First-principles data

Ti at the Σ19 (331) symmetric tilt boundary about the [1-10] axis in fcc Al, one solute per 0.87 nm² of boundary area
functional: r2SCAN
remark: not checked against measurements; may depend on the cell's size
E(solute at its most stable site on either fracture surface) − E(solute on a substitutional site in bulk Al): -0.13 eV